Calculated properties

unsupported 8-cation-layer (011) slab cleaved from ferroelectric o-HfO₂ (Pca21), polar axis: c, adsorbed NH₃: 3 per face, cell area: 37 Å²
functional: r2SCAN+rVV10
remark: the same calculation in HSE06 missed its lab check; some molecules are loosely bound and turn easily; sensitive to the arrangement of H; the k-mesh can miss a band edge
ionisation potential from the bulk valence band maximum at the positively polarised face: 4.69 eV
IE from the bulk valence band edge (P⁻ face): 5.87 eV